Simulation summary

α-cristobalite SiO2(101) with 4.9 single silanols per nm², band of the O-H stretch of weakly hydrogen-bonded OH bonded to Si (one mode per cell) at the reacting site before the step Ge-O-H* + Hf(NMe2)4 → Ge-O-Hf(NMe2)3* + HNMe2 (earlier: GeCl4 binds at O-H and loses Cl as HCl, then H2O replaces the grafted group's Cl with OH, releasing HCl (three times)), 1.6 nm² cell by rev-vdW-DF2 → d_avg of the bonds involved in the stretching mode 0.976 Å